{"formula": "potassium silver bromide (KAgBr2)", "sg": "P-3m1, no. 164", "xc": "HSE06@PBE", "calculated smallest direct gap [eV]": 3.680}
{"formula": "Ti-Ag-Al compound TiAgAl2", "sg": "P4/mmm, no. 123", "xc": "r²SCAN", "density of states within about 0.4 eV of the Fermi level [states/eV per atom]": 0.450}
{"formula": "TiGe2 (titanium digermanide)", "case": "(010) thin film, thickness ≈ 11 Å, Si substituted for the outermost Ge", "xc": "r²SCAN", "density of states within about 0.2 eV of the Fermi level [states/eV per atom]": 0.489}
{"formula": "Ge2Sc2Te5", "sg": "P-3m1, no. 164", "case": "neutral vacant tellurium site (next to 3 Ge and 3 Sc), 36-atom cell, μ_i = μ_i(pure element)", "xc": "r2SCAN+rVV10", "formation energy [eV]": 2.64}